First-principles data

Formula  Symmetry  Functional  Volume per atom [A^3/atom]
Ca2NI  P63/mmc  LDA  21.5